Calculations on ordered Pd₂Sb₀.₅P₀.₅ (Cmc2₁, No. 36) with r2SCAN yield an electrons per atom (filled shells, P 3p) of 3.5 and a band centre from the Fermi level (filled shells, P 3p) of -5.30 eV.
Calculations on Fr2H2Se (C2/c) with r2SCAN+rVV10 yield a calculated band gap of 2.72 eV.
With r2SCAN+U, we obtain for RbCu4F8 (C2/m) a magnetisation of 0.15 T and a spin polarisation at Fermi level of -100 %.
Calculations on Ca₂Au₉Zn₂Sn (C222, No. 21) with r2SCAN yield a mean Bader charge (Ca) of 1.48 e, a mean Bader charge (Au) of -0.53 e, a mean Bader charge (Zn) of 0.56 e and a mean Bader charge (Sn) of 0.69 e.
With HSE06, we obtain for BaFeCd2H8 (P-3m1) a calculated band gap of 3.09 eV.
With r2SCAN, we obtain for Pd₂SbTe (P-6m2, No. 187) an electrons per atom (filled shells, Pd 4d) of 9.3, a band centre from the Fermi level (filled shells, Pd 4d) of -3.34 eV, an electrons per atom (filled shells, Sb 5s) of 1.7, a band centre from the Fermi level (filled shells, Sb 5s) of -9.56 eV, an electrons per atom (filled shells, Sb 5p) of 3.1 and a band centre from the Fermi level (filled shells, Sb 5p) of -3.70 eV.
With r2SCAN, we obtain for strontium hydride chloride (SrHCl) (P4/nmm, No. 129) a mean Bader basin volume (Sr) of 18.2 Å³, a mean Bader basin volume (H) of 11.4 Å³ and a mean Bader basin volume (Cl) of 29.1 Å³.
With r2SCAN, we obtain for BaSrAg₂Zn₂ (P-3m1, No. 164) a quadrupole coupling size (Zn) of 19.0 MHz and a highest NQR line (Zn) of 5.70 MHz.
With r2SCAN with spin–orbit coupling, we obtain for Rb5I3Br2 (C2/m) a valence spin splitting of 0.00 meV, a valence spin splitting coefficient α of 0.00 eV Å, a conduction spin splitting of 0.00 meV and a conduction spin splitting coefficient α of 0.00 eV Å.
With r2SCAN+U, we obtain for Na₃Ag₃MnCl₈ (R-3m, No. 166) a largest spin moment within a sphere of 4.52 μB.
Calculations on Ba₂PaOsO₈ (P-1, No. 2) with r2SCAN yield an electron mass (at 7° from b) of 3.8 m_e, an electron mass (at 12° from the normal to the ab plane) of 11 m_e and an electron mass (at 20° from a) of 15 m_e.
Calculations on YZn₄Si₂ (Cmmm, No. 65) with r2SCAN yield a width of hyperbolic range of 0.00 eV and a mean interband ε2 from 800 to 2500 nm of 48.
Calculations on the 121Sb nuclear gamma resonance (NGR) spectrum of Ca₂YPaSb₄ (P2/m, No. 10) with r2SCAN+rVV10 yield a mean isomer shift against InSb of 1.12 mm/s.
Calculations on Na2SbF5 (P212121) with r2SCAN yield a mean Bader basin volume (Na) of 8.3 Å³, a mean Bader basin volume (Sb) of 21.1 Å³ and a mean Bader basin volume (F) of 16.5 Å³.
With r2SCAN+rVV10 shifted to the HSE06 gap, we obtain for CmH2I (R-3m) a refractive index at 589 nm (across c) of 2.53 and a refractive index at 589 nm (along c) of 2.47.
With r2SCAN, we obtain for Sr2Pt12Ge7 (P-6) a volume of 17.2 Å³ per atom.